{"formula": "BaVS3 (barium vanadium trisulfide)", "sg": "P63/mmc, No. 194", "xc": "LDA", "density of states N(E) averaged over approximately E_F ± 0.2 eV [states/eV per atom]": 0.735, "spin polarization around the Fermi energy [%]": 74.57, "maximum site-projected spin moment [μ_B]": 0.413}
{"formula": "GaGe2InTe5", "sg": "P3m1", "case": "on the lattice of ScGe2InTe5", "xc": "rev-vdW-DF2", "density of states N(E) averaged over approximately E_F ± 0.2 eV [states/eV per atom]": 0.346}